Calculated properties

| compound | space group | method | cell length a [Å] | unit-cell edge length c [Å] | density ρ [g/cm^3] | ⟨dNN⟩ [Å] |
|---|---|---|---|---|---|---|
| VMnGaC | P-3m1, No. 164 | DFT-PBEsol | 2.885 | 12.50 | 6.917 | 2.137 |